First-principles data

the SrAuAg(11-20) surface (P-6m2) (4.7 Å slab) was studied in r²SCAN, where its γ_surf equals 0.8 J/m^2. the SrMgAg5(100) surface (I-4m2) (7.2 Å slab) was studied in HISS (remark: doubtful: it includes the strain energy of another functional's geometry), where its γ_surf equals 0.8 J/m^2. Within WC, NaGeSb (P63mc) (remark: doubtful: it includes the strain energy of another functional's geometry) is found to have a heat of formation of -0.2 eV atom⁻¹. W4Mo3C7 (P-6m2) was studied in WC, where its D(E) averaged from about 0.4 eV below to about 0.4 eV above EF equals 0.198 states/eV per atom. Zr4TiZn (Cmmm) was studied in PBEsol, where its elastic Debye temperature θD equals 266.4 K. V_{Ta}× (14-fold site) in Ta3Ni2 (I4/mmm) (supercell size: 25 atoms) was studied in HSE06, where its D(E) averaged from about 0.4 eV below to about 0.4 eV above EF equals 0.568 states/eV per atom. Within HSE06, a film, in (001) orientation, of CaCrO3 (about 8 Å thick, with selenium in place of the outermost oxygen) (remark: doubtful) is found to have a CBM depth below vacuum of 5.4 eV. V_{Cu}× in Ba2CuBiO6 (I4/mmm) (supercell size: 40 atoms) was studied in rMS-RPBEl (remark: doubtful: the moment doesn't fit the electron count, so bands are partly filled on this k-mesh), where its M_tot per cell equals 2.701 μ_B and its highest spin moment of any atom equals 0.332 μ_B. Within HSEsol, the ordered Mg0.2Hg0.4Zn0.4Te(100) surface (I-4m2) (4.5 Å slab) is found to have a computed band gap Eg of 2.3 eV. the Mg2MnPd3(10-10) surface (P-3m1) (11.4 Å slab) was studied in PBEsol (remark: not the ground state; doubtful: the result may have an error that comes from the set-up or the analysis), where its highest spin moment of any atom equals 4.172 μ_B. Within PET-OMAD-S (machine-learned potential), Y_{W} in WAl5 (P6322) (substituted fraction x = 1/8) is found to have a substitution energy of 0.9 eV. Within HISS, a film, in (010) orientation, of TiRh2 (about 8 Å thick, with iridium in place of the outermost rhodium) is found to have a workfunction of 4.6 eV. Within r²SCAN, an isolated sheet of Mn2CoO6 (P-31m) (1 layer thick) (remark: doubtful: it includes the strain energy of another functional's geometry) is found to have a heat of formation of -1.6 eV atom⁻¹. S substituting for O in Hg5O4Cl2 (Ibam) (1 in 16) was studied in PBEsol, where its substitution energy equals 0.5 eV. Within PBEsol, the Ti3V2N4(001) surface (C2/m) (6.2 Å slab) is found to have a γ_surf of 2.6 J/m^2. Within BEEF-vdW, the (11-20) surface of LiBaInCl6 (P312) (6.6 Å film) (remark: doubtful: it includes the strain energy of another functional's geometry) is found to have a γ_surf of 0.2 J/m^2. Within r²SCAN, the FeNi4Al(100) surface (C2/m) (11.4 Å slab) is found to have a computed band gap Eg of 0.0 eV. Within PBEsol, CaFePN (P4/nmm) is found to have a D(E) averaged from about 0.2 eV below to about 0.2 eV above EF of 0.335 states/eV per atom, a GH of 83.12 GPa, a Young's modulus E in the Hill approximation of 209.3 GPa, a stiffness matrix element C11 of 221.8 GPa, a stiffness matrix element C12 of 106.0 GPa and a stiffness matrix element C13 of 91.04 GPa. V_{Ge}× (site 1 of 2) in Y8Ge5S (I-4) (supercell size: 28 atoms) was studied in PBEsol, where its D(E) averaged from about 0.4 eV below to about 0.4 eV above EF equals 0.777 states/eV per atom. Within SCAN, the (010) surface of RaAg2SnS4 (I222) (14.5 Å film) (remark: doubtful: it includes the strain energy of another functional's geometry) is found to have a γ_surf of 0.3 J/m^2. Within PET-OMat-S (machine-learned potential), Ge6Si9Sb (P1) (two solute atoms near each other) is found to have a binding energy Eb of the defect pair (negative for attraction) of 0.402 eV. ScGa3Al3N7 (R3m) was studied in SG4, where its computed largest Eg near the Fermi energy equals 1.315 eV and its computed energy separation between the highest filled and lowest empty states equals 1.315 eV. CoSb2-type RhP2 was studied in HSE06, where its computed band gap Eg equals 0.8 eV. Experiment gives it an optical gap of 1.0 eV (powder, 298 K, approximate, diffuse reflectance). V_{Na}× (site 1 of 4) in Na4CoO4 (P-1) (supercell size: 36 atoms) was studied in PBEsol (remark: not the ground state), where its M_tot per cell equals 19 μ_B and its highest spin moment of any atom equals 2.900 μ_B. Within HSE06, a neutral Fe-on-Ni antisite (site 1 of 2) in FePdNi6 (P-6m2) (24-atom cell) (remark: doubtful: the cells may be in different spin or electronic states, so their differences needn't come from the stated change) is found to have a D(E) averaged from about 0.4 eV below to about 0.4 eV above EF of 0.308 states/eV per atom, a DOS spin polarization near EF of -38.76 % and a M_tot per cell of 28.3 μ_B. Within B1WC, InGaZnO4 (R3m) is found to have a computed largest Eg near the Fermi energy of 2.720 eV and a computed energy separation between the highest filled and lowest empty states of 2.720 eV. Measurements on InGaZnO4 (phase not stated) find a band gap of 3.4 eV. Within r²SCAN, SnGe4Si9 (R3m) is found to have a length of lattice vector a of 3.942 Å and a length of lattice vector c of 67.89 Å. A (010) film of VMo2 (about 11 Å thick ({110} on the underlying cubic axes), with Cr for the outermost V) was studied in LDA, where its workfunction equals 4.8 eV. Fe9AlGa2 (P-3m1) was studied in r²SCAN, where its V/N equals 12 A^3/atom. As substituting for Te in MgTe (R-3m) (1 in 14) was studied in rVV10, where its M_tot per cell equals 0.926 μ_B and its highest spin moment of any atom equals 0.264 μ_B. Within optB88-vdW, the NbW3Mo2(010) surface (Imma) (9.5 Å slab) is found to have a D(E) averaged from about 0.2 eV below to about 0.2 eV above EF of 0.878 states/eV per atom. ScHfRuCo (P4mm) was studied in r²SCAN, where its lowest zone-center optical phonon frequency (negative if imaginary) equals 116.1 cm-1.